Computed values

DFT (PBE) predicts that a neutral Sn-on-Ge antisite (site 1 of 2) in SnGeSiN4 [Pm] (28-atom cell, from the pure elements) (remark: doubtful: it includes the strain energy of another functional's geometry) has an E_form of 1.54 eV.
r2SCAN meta-GGA gives Hf2Ti4C3N3 [C2, No. 5] a length of lattice vector a of 5.386 Å, a unit cell dimension b of 9.303 Å and a cell length c of 5.395 Å.
DFT (PBE) gives neutral antisite Al on the Sc sublattice in In2ScAlO4 [P-3m1, No. 164] (32-atom supercell, elemental reference states) an E_form of 1.32 eV.
r2SCAN meta-GGA gives a sheet of In5GaSe6 a length of lattice vector a of 3.986 Å, a unit cell dimension b of 20.74 Å, a mean nearest-neighbor separation of 2.600 Å, a thickness t measured between outermost atomic centres of 5.413 Å and an average bond length from In to its 4 closest atoms of 2.675 Å.
r²SCAN+D3(BJ) gives a sheet of GaTe [R3m, No. 160] (N = 3 layers) (remark: doubtful) an ionization energy of 4.96 eV. In the lab, GaTe (C2/m) shows an ionisation energy of 4.95 eV.
HSE06 hybrid DFT gives the Nb2HfO6(001) surface [P4_2/mnm, No. 136] (film thickness 17.9 Å) (remark: doubtful: the cells may differ in a second way, such as a distortion that only some of them made, so their differences needn't come from the stated change) an ionization energy of 4.73 eV.
PBE0@PBE predicts that the (100) surface of SrZnPF [P4/nmm] (6.1 Å film) has a calculated bandgap energy of 2.21 eV.
DFT (PBE) predicts that the (001) surface of theta-Al2O3 [C2/m] (16.5 Å film) has a surface energy σ of 1.45 J/m^2. When Al2O3 (phase not stated) is measured, the mean surface energy is 0.905 J/m² (face).